Simulation summary

## reaction [Fe(C2H5NO2)(OH)(H2O)4]²⁺ ⇌ [Fe(C2H4NO2)(OH)(H2O)3]⁺ + H2O + H⁺ in aqueous solution, ligand, in any protonation state: glycinate
PBE0-D3(BJ)/SMD//B3LYP-D4 with 12 explicit outer waters results
remark: the same calculation in ωB97M-V/SMD missed its lab check; the method's mean absolute error on like measurements is 2.2 log units
pKa (25 °C): 0.1

## (0001)-oriented α-Al2O3 with its surface hydroxylated to 15.3 bridging OH per nm², C atom (in a molecule with no bond to the surface; bonded to H, O and 2 C) of intact adsorbed iPrOH, adsorbed at a surface density of 0.73 × 10¹⁴ per cm²
PBEsol ΔSCF on r2SCAN+rVV10 geometries results
remark: not checked against measurements
core-level C 1s binding-energy shift (relative to C bonded to H, O and 2 C in gaseous iPrOH): -1.11 eV

## Ti-doped monoclinic Hf0.5Zr0.5O2 (P21/c) with 6.25% of cation sites substituted, stress-free, Hf15Zr15Ti2O64 SQS supercell, one configuration
DFT-r2SCAN results
remark: not checked against measurements
average high-frequency dielectric constant ε∞: 4.81

## fragmentation of gaseous AlCl2(SH) into AlCl2 and SH⁻ upon electron capture
CCSD(T)//ωB97X-D3(BJ) results
remark: not checked against measurements
thermodynamic energy threshold E_thr at 0 K: 1.76 eV

## clean TiN(100) versus NH2/NH-terminated amorphous Si3N4 (4.3 and 4.3 nm⁻², respectively), initial uptake of RuO4 after the inhibitor pivalic acid (100 Pa; a full layer wherever it stays), P_prec = 10 Pa
transition-state theory on r2SCAN+rVV10 (no better than guessing on published processes) results
remark: this method missed its lab check on sticking probabilities; first steps on ideal surfaces, not a film's selectivity; one patch of a glass that a learned potential made; the slab has a lower form; this approach missed its lab check on selectivity; uptake on Si3N4 is rough; uptake on TiN(100) is rough
log10 of the uptake rate ratio, TiN(100) versus Si3N4, 250 °C: 6.0
log10 of the uptake rate ratio, TiN(100) versus Si3N4, 350 °C: 5.0

## zinc-blende GeSi, W at the Ge position, ordered structure, neutral charge state, 2 unpaired electrons, defect concentration 1×10²⁰ cm⁻³
r2SCAN + T-matrix and Boltzmann transport results
remark: this method missed its lab check; leaves out scattering by the defect's spin or reorientation; the real, disordered material conducts heat much less well
lattice thermal conductivity κL at 300 K in the mass-only approximation for defect scattering: 48.9 W/mK
phonon thermal conductivity at 300 K with defect-induced force-constant changes but no mass difference: 65.9 W/mK

## rupture of the Si–N linkage of Si(NH2)2(OH)–NH2 (a molecular model of silicon nitride) by HF and H3O⁺ acting together in water, extra explicit H2O: 3, etchant: 1 mol/L, preassociated, mechanism: associative
PBE0-D3(BJ)/SMD//B3LYP-D4 results
remark: this method missed its lab check; another path, with a much lower barrier, may be taken instead; ωB97M-V's Si-N barriers are far below those from measured etch rates
largest free energy barrier at 25 °C measured from the reactants or any preceding minimum: 50.4 kJ mol⁻¹
log10 of the reaction rate per bond in 1/s from the Eyring equation at 25 °C with the preassociated etchant complex at 1 M: 4.0

## rupture of the Si–N linkage upon OH⁻ attack on SiF3–NH2 (a molecular model of silicon nitride) in aqueous media, 3 additional explicit water molecules, 1 M etchant, associative mechanism
ωB97M-V/C-PCM//B3LYP-D4 results
remark: this method missed its lab check; in ωB97M-V/SMD it lies below a neighboring minimum, so is no barrier from that side
G(TS2, 2 H transfers) − G(separated reactants) at 25 °C: 6.5 kJ mol⁻¹
TS4 Gibbs energy ΔG referenced to the separate reactants at 25 °C (transfer of hydrogen): -50.5 kJ mol⁻¹

## interfacial C in the Ir(111)/Si3N4(0001) coincidence interface (beta polymorph of Si3N4), preferred interstitial site, one solute in every 1.60 nm², 25:3 surface cells coincident, 30° twist, Si3N4 lattice strained by 3.2% and 3.2%
DFT-r2SCAN results
remark: not checked against measurements; an idealized interface, with no sites tried inside the Si3N4
E_seg relative to an interstitial site in bulk Ir (negative if bound): -2.72 eV

## bare rutile SnO2(110), Hf atom (in Cl3Hf; bonded to 3 Cl, and to 3 O of the surface) of the adsorbed product of the step HfCl4 → HfCl3* + Cl*, coverage 0.78 per nm²
r2SCAN ΔSCF on r2SCAN+rVV10 geometries results
remark: its lab check passed, but had no case like this; its calibration, in a metal, may not carry over; the product may have lower forms; less sure for a transition metal in a compound
hafnium 4f7/2 ionisation energy referred to the adsorbate-free surface's vacuum level after calibration against a single measured line: 23.55 eV

## Hf(NH)I3(ad) → Hf(HI)NI2(ad) on HfN(100) (Hf/N-terminated)
RPBE//rev-vdW-DF2 results
remark: this method puts whole depositions too far uphill; the program warned about an electronic state
reaction energy relative to isolated adsorbed species, without coadsorbate interactions: 3.04 eV

## one Se atom + free-standing SV graphene (one C vacancy)
rev-vdW-DF2 on r2SCAN+rVV10 geometries results
remark: barely checked against measurements
energy required to remove the atom from its most stable site to the free-atom state: 5.79 eV

## amorphous InGaZnO4 of low density (4.75 g/cm³), O atom (bonded to 1 In and 2 Ga; 2.14 Å from the defect) at interstitial H (charge +1; as a hydroxyl; nearest metals Zn at 2.4 Å, In at 2.5 Å, Zn at 2.6 Å, Ga at 3.3 Å and Ga at 3.7 Å)
DFT-r2SCAN results
remark: not checked against measurements; a learned potential made the glass; without the cell's charged background, about 0.2 eV higher per unit of positive charge; with the core hole its sign may differ
initial-state O 1s core-level shift (CLS) from the mean O binding energy in the defect-free film: -0.13 eV
O 1s binding energy shift without final-state effects, relative to the same atom in the absence of the defect: 0.22 eV

## ZnO (P63mc) with Nb on 2.08% of the Zn sites (8.8×10²⁰ cm⁻³), periodic array of neutral dopants, at the undoped r2SCAN lattice, site symmetry m
DFT-r2SCAN results
remark: not checked against measurements; another form is close in energy, and other methods may prefer it
SOC-induced change in EF − E_CBM (undoped host, rigid-band approximation, same electron concentration): 0.000 eV

## H-covered Si(001)-2×1, with one C atom just under the site, reaction Ge2H6(g) + H* → GeH3* + GeH4(g) (exchange with a surface group; the molecule's Ge atom gives one of its own H atoms to the leaving group, and takes the surface's) at a surface Si atom, 2.36 nm² supercell
r2SCAN+rVV10 results
r(Ge-Si), bond formed, in the product geometry: 2.38 Å
r(Ge-H), bond formed, in the product geometry: 1.53 Å

## amorphous Ga-Zn-O with Ga:Zn = 1:1, O vacancy (charge +1; the missing O was bonded to 2 Ga and 1 Zn; nearest metals Ga at 1.8 Å, Zn at 2.0 Å, Ga at 2.7 Å, Ga at 3.5 Å and Ga at 3.6 Å)
DFT-HSE06 results
remark: not checked against measurements; a learned potential made the glass
energy relative to the average of the two neighboring charge states (positive if this form is never stable): 0.64 eV

## Te–Hf pair (neutral atoms, isolated), most stable electronic state found, E = 0 for the dissociated atoms
scalar-relativistic PBE0 results
remark: not checked against measurements
pair interaction energy at an interatomic distance of 0.4 Å: 8195.4 eV
pair interaction energy at an interatomic distance of 0.45 Å: 5639.2 eV
pair interaction energy at an interatomic distance of 0.5 Å: 4004.4 eV
pair interaction energy at an interatomic distance of 0.6 Å: 2173.9 eV
pair interaction energy at an interatomic distance of 0.7 Å: 1241.6 eV
pair interaction energy at an interatomic distance of 0.8 Å: 731.5 eV

## an isolated pair of neutral H and Ca atoms, lowest electronic state found, head-on collision, by centre-of-mass energy
scalar-relativistic MP2 results
remark: not checked against measurements
distance of closest approach r0 at E = 1000 eV: 0.1343 Å
distance of closest approach r0 at E = 3000 eV: 0.0637 Å

## gaseous MoCp(allyl), name: (allyl)(cyclopentadienyl)molybdenum
ωB97M-V//ωB97X-D3(BJ) results
remark: not checked against measurements; a ground state's spin is unsure
vertical IE: 6.55 eV
first adiabatic ionization energy: 6.04 eV
electron affinity at the fixed neutral geometry: 0.43 eV
EA (adiabatic): 0.68 eV
VDE of the anion: 0.80 eV

## interstitial H near the interface of amorphous Al2O3 on amorphous InGa3Zn2O8, 3.0 Å into the amorphous InGa3Zn2O8 from interface 2, bonded to 1 O at charge +1, bonded to 1 Ga + 1 In at charge -1
DFT-HSE06 results
remark: one site in one model; one charge is only metastable; the glass itself may hold the carrier; not converged with the cell's size; its depth differs with its charge; this method missed its lab check
thermodynamic charge-state transition energy (+1/-1) measured from the valence band top of amorphous InGa3Zn2O8: 3.82 eV
trap depth below the conduction band of amorphous InGa3Zn2O8, +1/-1 transition: -0.96 eV
thermodynamic charge-state transition energy (+1/-1) measured from the valence band top of amorphous Al2O3: 3.43 eV
trap depth below the conduction band of amorphous Al2O3, +1/-1 transition: 2.01 eV

## clean (110) surface of tungsten, HfI4 adsorbed on a full inhibitor layer of ethanol (bound by EtOH → C2H5O* + ½ H2; 6.7 per nm²), 1.48 nm² slab cell, gas phase at 10 Pa
transition-state theory on rev-vdW-DF2//r2SCAN+rVV10 results
remark: not checked against measurements; with estimated vibrations
log10 of the equilibrium fractional coverage by the intact molecule at 250 °C, ignoring reactions: -9.8

## reaction Ru(CH3C(O)CC(CH3)O)(acac)(CO)2* → Ru(acac)(CO)2* + CH3C(O)CC(CH3)O* on Ru/Si-terminated CsCl-type RuSi(110), acac: acetylacetonate
harmonic transition-state theory on RPBE//rev-vdW-DF2 results
log10(k1/s⁻¹), forward step, T = 200 °C: 11.1
log10(k1/s⁻¹), forward step, T = 300 °C: 11.4
log10(k1/s⁻¹), forward step, T = 400 °C: 11.5
lg(k_rev/s⁻¹) at 300 °C, site-normalised, unit coverages: 1.3

## Mo(110), with half a layer of O in threefold hollows (2×1), C atom (bonded to H, C and S; one of 2 alike) of intact adsorbed thiophene, coverage 0.89 per nm²
PBEsol ΔSCF on r2SCAN+rVV10 geometries results
remark: its lab check passed, but had no case like this
EB(C 1s) (EF = 0, calibrated to one experimental line): 284.51 eV

## reaction Ti(NH3)(Cp)* → Ti(NH2)(Cp)* + H* on N/Ti-terminated TiN(100)
rev-vdW-DF2 results
remark: this method missed its lab check
ETS − EIS, with the adsorbed reactant as initial state: 0.37 eV

## Al(C2H5)Cp adsorbed on Al-terminated Al3Ta(110)
rev-vdW-DF2 results
net adsorbate charge (Bader partitioning of the electron density): -0.31 e
Δφ on adsorption at 1.4 nm² per adsorbate: -0.43 eV
maximum harmonic vibrational wavenumber of the adsorbate: 3128 cm^-1

## β-Si3N4 [P63/m], Hf on Si's site next to Mg on Si's site, charge -2, C1 but nearly Cs symmetry, local vibrational mode: the 2nd highest of 4, mostly of atoms other than the defect's Mg
RPBE at r2SCAN's lattice results
ω_harm: 1196 cm^-1

## gas-phase dissociative electron attachment e⁻ + Mg(NH2)(NEtMe) → Mg(NEtMe) + NH2⁻
CCSD(T)//ωB97X-D3(BJ) results
remark: not checked against measurements
thermodynamic energy threshold E_thr at 0 K: 2.93 eV

## adlayer of RuCp on Al-terminated RuAl(100), supercell area of 1.07 nm²
RPBE//rev-vdW-DF2 results
remark: not checked against measurements; at best metastable in rev-vdW-DF2; a forced packing, past saturation
adlayer formation energy per adsorbate at 4.7/nm², with bulk Ru, gaseous CH4 and gaseous H2 as reference states: 7.34 eV

## N_O in amorphous In-Ga oxide (In:Ga = 1:5), O position with first-shell Ga at 1.87, 1.94 Å and In at 2.16 Å in the undefected host, EF at the CB minimum, (1/2)N2 and (1/2)O2 as energy references
HISS results
remark: a learned potential made the glass; not checked against measurements, and a related check on crystals missed; one site in one model
ΔEf (charge -1): 2.60 eV

## a-In–Ga–Zn–O with cation ratio In:Ga:Zn = 1:3:2, Ga atom (neighbours O at 1.80, 1.80 and 1.81 Å; nearest metal Zn at 2.99 Å; 1.82 Å from the defect) at an O vacancy (charge +1; the missing O was bonded to 2 In, 1 Ga and 1 Zn; nearest metals In at 1.7 Å, Ga at 1.8 Å, Zn at 2.6 Å, In at 2.6 Å and Ga at 3.7 Å)
HSE06 on r2SCAN geometries results
remark: a learned potential made the glass; this form is never the stable one in HSE06
s contribution to the local spin moment in the PAW sphere: 0.012 electrons
p spin population ρp inside the atom's PAW sphere: 0.039 electrons
d contribution to the atomic spin moment inside the PAW sphere: 0.016 electrons

## the gas-phase dissociative ionization e⁻ + C2H5 → CH3CH⁺ (rearranged) + H + 2 e⁻, parent molecule: ethyl radical
ωB97M-V//ωB97X-D3(BJ) results
remark: not checked against measurements
thermodynamic energy threshold E_thr at 0 K: 11.77 eV

## He–Sc pair (neutral atoms, isolated), most stable electronic state found, E = 0 for the dissociated atoms
scalar-relativistic LDA results
remark: not checked against measurements
pair interaction energy at an interatomic distance of 0.6 Å: 77.57 eV
pair interaction energy at an interatomic distance of 0.7 Å: 49.71 eV
pair interaction energy at an interatomic distance of 0.8 Å: 32.97 eV
pair interaction energy at an interatomic distance of 0.9 Å: 22.07 eV
pair interaction energy at an interatomic distance of 1 Å: 14.64 eV
pair interaction energy at an interatomic distance of 1.1 Å: 9.552 eV